Computed values

When the reaction LaCp3 → La(C5H5)2* + C5H5* (LaCp3 = tris(cyclopentadienyl)lanthanum) on amorphous HfO2 with 6.7 OH per nm² (1.19 nm² cell) is calculated with r2SCAN+rVV10 (remark: this method missed its lab check on barriers; one patch of a glass that a learned potential made), the activation energy from the adsorbed state is 0.72 eV and the transition-state energy relative to the separated reactants is -0.90 eV.
We ran r2SCAN+rVV10 on the reaction MoO2(acac)2 → C10H13MoO6* + H* (by C-H scission, on the surface's metal atoms; MoO2(acac)2 = bis(acetylacetonato)dioxomolybdenum) on bare TiN(100) slab (1.78 nm² supercell) (remark: this method missed its lab check on barriers; crowded by its periodic images; the adsorbed molecule has a nearly broken bond) and found that its activation energy from the adsorbed state is 1.20 eV.
We ran ωB97M-V//r2SCAN+rVV10 on the reaction Cl* + MoOCl4 → MoOCl5* (bound by one of its O in the place of that Cl) on α-cristobalite SiO₂(101) slab terminated with chlorine at 4.9 atoms/nm² (1.63 nm² supercell) (remark: r2SCAN+rVV10 missed its lab check on barriers) and found that its activation energy from the adsorbed state is 1.69 eV and its transition-state energy relative to the separated reactants is 1.15 eV.
We ran rev-vdW-DF2//r2SCAN+rVV10 on the reaction Si-H* + Mo(NtBu)2(NMe2)2 → Si-NMe2* + MoH(NtBu)2(NMe2) (Mo(NtBu)2(NMe2)2 = bis(tert-butylimido)bis(dimethylamido)molybdenum) on Si(100)-(2×1), with one H on each dimer atom (2.36 nm² cell) (remark: r2SCAN+rVV10 missed its lab check on barriers; a lower path may exist) and found that its activation energy from the adsorbed state is 0.84 eV and its transition-state energy relative to the separated reactants is 0.21 eV.